First-principles data

With r2SCAN+rVV10, we obtain for amorphous Si89B11 at 2.244 g/cm³ (remark: a learned potential made the glass) a harmonic heat capacity (500 K) of 0.869 J/(g K) and a harmonic heat capacity (600 K) of 0.893 J/(g K).
Calculations on In2O3-ZnO-WO3 glass (34.5 mol% ZnO and 21.6 mol% WO3, balance In2O3) with r2SCAN+rVV10 (remark: a learned potential made the glass) yield a harmonic heat capacity (100 K) of 0.172 J/(g K), a harmonic heat capacity (150 K) of 0.244 J/(g K), a harmonic heat capacity (200 K) of 0.298 J/(g K), a harmonic heat capacity (250 K) of 0.337 J/(g K), a harmonic heat capacity (300 K) of 0.366 J/(g K) and a harmonic heat capacity (400 K) of 0.402 J/(g K).